{"formula": "(001)-oriented Hf2TiN3 surface", "sg": "I4/mmm", "case": "20.2 Å film", "xc": "PET-OMAD-S (machine-learned potential)", "surface energy [J m⁻²]": 1.15}
{"formula": "(001)-oriented orthorhombic palladium monogermanide surface", "case": "12.7 Å film", "xc": "PBEsol", "remark": "doubtful: it includes the strain energy of another functional's geometry", "surface energy [J m⁻²]": 1.41}
{"formula": "TaNb3AsP3", "sg": "Cm", "case": "neutral P monovacancy (V_P) (site 3 of 3), 24-atom cell", "xc": "optB88-vdW", "density of states within about 0.4 eV of the Fermi energy [states/eV per atom]": 0.441}
{"formula": "titanium", "case": "(0001)-oriented film, about 9 Å thick", "xc": "r2SCAN", "work function Φ [eV]": 4.60}
{"formula": "Ta2N", "sg": "P-31m", "case": "neutral N vacancy (site 2 of 2), 27-atom cell, Ta-rich", "xc": "MACE-MPA-0 (machine-learned potential)", "E_f [eV]": 0.51}
{"formula": "Mn3Ge", "sg": "P6_3/mmc", "case": "Ge-site Ga (Ga_Ge), 1 in 6", "xc": "MACE-MPA-0 (machine-learned potential)", "substitution energy [eV]": 0.15}
{"formula": "SnGePI", "sg": "Pmn2_1", "case": "two-dimensional crystal, 1 layer", "xc": "HSE06@PBE", "EA [eV]": 3.90}
{"formula": "CsKPdCl4", "sg": "Imma", "xc": "PET-OMAD-S (machine-learned potential)", "shear modulus (VRH average) [GPa]": 7.11, "E_VRH [GPa]": 17.81, "highest phonon frequency at q = 0 for the cell used in the calculation [1/cm]": 329.1, "enthalpy of mixing ΔH_mix from the P4/mmm end members Cs2PdCl4 and K2PdCl4 [meV/atom]": 8.156, "Poisson's ratio (Hill)": 0.252, "longitudinal sound velocity vl (polycrystalline) [km/s]": 2.640}
{"formula": "hexagonal Mn5Si3", "sg": "P63/mcm", "case": "Co substituting for Mn (8-fold site), 10% Co", "xc": "WC", "density of states within about 0.4 eV of the Fermi energy [states/eV per atom]": 1.023, "spin polarization near the Fermi level [%]": -15.61, "M_tot per cell [μB]": 18.49, "maximum atom-resolved spin moment [μB]": 2.498}
{"formula": "Cd4HgTe2Se3", "sg": "Cm", "xc": "Stillinger-Weber (force field)", "isotropic aggregate VS [km/s]": 1.932, "ΘD (elastic) [K]": 206.2}
{"formula": "(110)-oriented PtAl surface", "sg": "P4/mmm", "case": "13.7 Å film", "xc": "PBE", "mean distance to the closest neighbouring atom [Å]": 2.634, "film thickness measured between the outermost atomic centers [Å]": 11.44, "minimum nearest-neighbour distance [Å]": 2.564}
{"formula": "(001)-oriented FeSi-type ruthenium monosilicide surface", "sg": "P2_13", "case": "4.7 Å film", "xc": "PBEsol", "surface energy [J m⁻²]": 2.32}
{"formula": "Ba2IrO4", "case": "(001) film, about 13 Å thick (on the ordered crystal's own axes), with Pb for the outermost Ba", "xc": "r2SCAN", "work function Φ [eV]": 4.03}
{"formula": "FePt2Ni4", "sg": "R-3m", "case": "(11-20) surface, 5.3 Å film", "xc": "PBE", "density of states within about 0.2 eV of the Fermi energy [states/eV per atom]": 1.653, "spin polarization near the Fermi level [%]": -74.60, "maximum atom-resolved spin moment [μB]": 3.134}
{"formula": "LaBiAl2O6", "sg": "P4_2/mcm", "xc": "HSE06", "calculated band gap [eV]": 4.00}
{"formula": "TiSn3O8", "sg": "C222", "xc": "MACE-MPA-0 (machine-learned potential)", "shear modulus (VRH average) [GPa]": 49.76, "E_VRH [GPa]": 133.6, "enthalpy of mixing ΔH_mix from the I41/amd end members SnO2 and TiO2 [meV/atom]": 14.59, "Poisson's ratio (Hill)": 0.343, "longitudinal sound velocity vl (polycrystalline) [km/s]": 6.178, "isotropic aggregate VS [km/s]": 3.023}
{"formula": "WC-type tantalum carbide", "sg": "P-6m2", "case": "C-site S (S_C), 1 in 18", "xc": "PBE", "unit-cell parameter a [Å]": 3.070, "c-axis length [Å]": 2.906, "mean dopant–neighbour distance over the 6 closest atoms [Å]": 2.443, "atomic volume change ΔΩ/Ω0 [%]": 2.015}
{"formula": "zinc-blende GaN", "sg": "F-43m", "case": "(110) surface, 6.4 Å film", "xc": "HSE06@PBE", "calculated band gap [eV]": 2.82, "observed": "bulk GaN (zincblende, F-43m): band gap = 3.3 eV (0 K)"}
{"formula": "(110)-oriented L10 CoPt surface", "case": "5.6 Å film", "xc": "revPBE", "density of states within about 0.2 eV of the Fermi energy [states/eV per atom]": 1.518, "spin polarization near the Fermi level [%]": -67.89, "maximum atom-resolved spin moment [μB]": 2.055}
{"formula": "(110)-oriented zinc blende ZnO surface", "case": "9.7 Å film", "xc": "TPSS", "ionization potential (IP) [eV]": 5.82, "observed": "ZnO (P63mc): ionisation energy = 8 eV (approximate)"}
{"formula": "WC-type niobium nitride", "sg": "P-6m2", "xc": "LDA", "remark": "doubtful: it includes the strain energy of another functional's geometry", "ΔHf [eV/atom]": -1.56, "observed": "NbN (phase not stated): formation enthalpy = -59 kcal/mol (298 K)"}
{"formula": "CdI2-type tin diselenide", "case": "two-dimensional crystal, 3 layers", "xc": "PBEsol+D3(BJ)", "calculated minimum vertical band gap [eV]": 0.869, "observed": "bulk SnSe2 (CdI2 type, P-3m1): smallest direct gap = 1.97 eV (single crystal, 77 K, allowed direct transitions, optical absorption edge)"}
{"formula": "Li2InAlSe4", "sg": "I-4", "xc": "PBE+D3(BJ)", "calculated largest gap near EF [eV]": 2.372, "calculated energy gap between occupied and unoccupied states [eV]": 2.372}
{"formula": "Cu2InAlO4", "sg": "C2/m", "case": "neutral In monovacancy (V_In), under -0.5% of biaxial strain in the (001) plane (on the ordered crystal's own axes), 32-atom cell", "xc": "PBEsol", "M_tot per cell [μB]": 2.998, "maximum atom-resolved spin moment [μB]": 0.236}
{"formula": "(11-20)-oriented WC-type molybdenum mononitride surface", "sg": "P-6m2", "case": "4.3 Å film", "xc": "LDA", "density of states within about 0.2 eV of the Fermi energy [states/eV per atom]": 0.706}
{"formula": "CoFe", "case": "(110) film, about 10 Å thick, with Pd for the outermost Fe", "xc": "PBE", "net magnetization [μB/atom]": 1.73}
{"formula": "rutile iridium oxide", "xc": "PW91", "density of states within about 0.4 eV of the Fermi energy [states/eV per atom]": 0.484}
{"formula": "TaSi4C5", "sg": "P3m1", "xc": "PBEsol", "density of states within about 0.4 eV of the Fermi energy [states/eV per atom]": 0.211}
{"formula": "Ga2SeS", "sg": "R3m", "xc": "r²SCAN+D3(BJ)", "remark": "doubtful: it includes the strain energy of another functional's geometry", "ΔHf [eV/atom]": -0.74}
{"formula": "(110)-oriented WMo3 surface", "sg": "P4/mmm", "case": "6.7 Å film", "xc": "PBEsol", "mean distance to the closest neighbouring atom [Å]": 2.652, "film thickness measured between the outermost atomic centers [Å]": 4.306, "minimum nearest-neighbour distance [Å]": 2.636}
{"formula": "Sr3Ca4La", "sg": "Im-3m", "xc": "PBE", "density of states within about 0.4 eV of the Fermi energy [states/eV per atom]": 1.337, "shear modulus (VRH average) [GPa]": 10.30, "E_VRH [GPa]": 26.15, "enthalpy of mixing ΔH_mix from the Pm-3m end members SrCa and CaLa [meV/atom]": 14.71}
{"formula": "(100)-oriented Pt2GeSi surface", "sg": "Pmn2_1", "case": "3.6 Å film", "xc": "SevenNet-l3i5 (machine-learned potential)", "surface energy [J m⁻²]": 0.84}